Simulation summary

Si(111) with every top Si atom bearing a single H, etch step (*Si)3SiH + MeOH(g) → (*Si)3Si(OCH3) + H2(g) (MeOH replacing H), 1.15 nm² supercell by transition-state theory on ωB97M-V//r2SCAN+rVV10 with a CCSD(T) cluster correction (remark: r2SCAN+rVV10 missed its lab check on barriers) → log10 of the rate of crossing the barrier in s⁻¹ (from the gas at 1 Torr, per free site, 25 °C) -22.7, log10 of the rate of crossing the barrier in s⁻¹ (from the gas at 1 Torr, per free site, 250 °C) -12.3, log10 of the rate of crossing the barrier in s⁻¹ (from the gas at 1 Torr, per free site, 600 °C) -6.6, log10 of the rate constant of crossing the barrier in s⁻¹ (from the adsorbed state, 25 °C) -15.4, log10 of the rate constant of crossing the barrier in s⁻¹ (from the adsorbed state, 250 °C) -4.0